First-principles data

ordered Mg0.25Hg0.75O (Cmmm) was studied in DFT-HSE06 (remark: doubtful: it includes the strain energy of another functional's geometry), where its E_f equals -0.7 eV per atom.

BeCdSe2 (Cm) (at 0.5 GPa) was studied in DFT-PBEsol, where its lowest ω_opt(Γ) (< 0 if imaginary) equals 37.34 1/cm, its ε∞ (isotropic average) equals 7.020 and its long-wavelength index of refraction (isotropic average) equals 2.650.